First-principles data

Q: What does r2SCAN give for NiAuAl4 [P4/mmm]?
A: The mean Bader basin volume V_Bader of Ni is 30.4 Å^3, the mean Bader basin volume V_Bader of Au is 35.8 Å^3 and the mean Bader basin volume V_Bader of Al is 8.2 Å^3.

Q: What does r²SCAN+rVV10 give for C4H11BBrF4N [P21/m]?
A: The minimum C–H interatomic distance is 1.08 angstrom, the minimum B–F interatomic distance is 1.40 angstrom, the minimum C–N interatomic distance is 1.50 angstrom and the minimum C–Br interatomic distance is 1.93 angstrom.

Task: estimate the r2SCAN result for LuIn2Sn [P4/mmm].
Answer: imaginary part of the interband dielectric function at 3 eV 10 and imaginary part of the interband dielectric function at 5 eV 5.7

Q: What does r2SCAN give for Mg2Ni3Si Laves phase?
A: The V/N is 13 A^3/atom.

Task: estimate the r²SCAN+U result for ScTi2O5 [Cc].
Answer: volume magnetization μ_0M 0.13 T

Q: What does r²SCAN+U+rVV10 shifted to the HSE06 gap give for LiTl2VCl6 [C2/m]?
A: The refractive index in the long-wavelength limit is 1.95, the electronic dielectric constant is 3.82, the index of refraction at 589 nm is 2.00, the long-wavelength Δn is 0.034, the optical birefringence at 589 nm is 0.041 and the Abbe number V_d is 25.

Q: What does r²SCAN+rVV10 give for Ba6Pt2P [C2/m] (remark: metallic, and in good metals electrons carry most of the heat)?
A: The bulk/shear modulus ratio is 2.45, the longitudinal sound velocity is 2.17 km/s, the transverse sound velocity is 1.12 km/s, the average elastic wave velocity v_m is 1.25 km/s, the characteristic Debye temperature Θ is 104 K and the minimum phonon thermal conductivity is 0.19 W m-1 K-1.

Task: estimate the r2SCAN result for BaCm2Si2S8 [Cc].
Answer: 5p-projected electron count per Ba site in the occupied bands 6.0, occupied Ba 5p band centre relative to the VBM -11.90 eV, Cm 6d orbital occupancy per atom 1.7, Cm 5f orbital occupancy per atom 7.1, occupied Cm 5f band center relative to the VBM -2.54 eV and 3p-projected electron count per Si site in the occupied bands 2.2

Q: What does r²SCAN+U give for BaCaCo2Fe2O7 [P1]?
A: The splitting between the top valence band and the next same-spin band is 0.02 eV.

Task: estimate the r2SCAN result for α-Ti2Be17.
Answer: V/N 9 A^3/atom

Q: What does r2SCAN give for PaNpVO6 [P-31c]?
A: The hole effective mass m_h* in the (001) plane is 4.0 m_0 and the c-axis hole mass m_h,c is 3.0 m_0.

Q: What does r2SCAN give for alpha-Mg2P2O7 [P21/c]?
A: The m*_h,b is 2.3 m_0, the effective hole mass along a direction tilted 14° from the c axis is 3.0 m_0 and the hole effective mass m_h* at 14° from the (100) normal is 17 m_0.

Q: What does r2SCAN give for ZrTiCuZn [Pma2]?
A: The V_zz(Zn) is -1.59 ×10²¹ V/m², the zinc electric field gradient (EFG) asymmetry parameter is 0.16, the abs(C_Q) for Zn is 4.69 MHz and the highest Zn NQR frequency is 1.40 MHz.

Q: What does r2SCAN give for the 119Sn Mössbauer parameters of Pd6Au5Sn [Immm]?
A: The δ_IS (Sn, rel. to CaSnO3 or SnO2) is 1.60 mm/s, the QS(Sn) is 0.55 mm/s, the V_zz(Sn) is -6.53 ×10²¹ V/m² and the tin electric field gradient (EFG) asymmetry parameter is 0.37.

Task: estimate the r²SCAN+rVV10 result for Cs2NaBAs2 [C2/m].
Answer: electron DOS effective mass 0.99 m_0, conduction band effective density of states N_c at 300 K 2.5e+19 per cm³, energy distance from the lowest conduction band to the next 0.54 eV, hole effective mass m_p* 2.5 m_0, m*_DOS,h 3.1 m_0 and VB effective density of states at 300 K 1.4e+20 per cm³

Q: What does r2SCAN give for ordered HfSb0.5As0.5 [P63/mmc]?
A: The rigidity modulus is 64.7 GPa, the Young's modulus E is 165 GPa, the Poisson's ratio σ is 0.27, the density ρ is 10.6 g/cm³, the B is 121 GPa and the universal anisotropy index A^U is 1.2.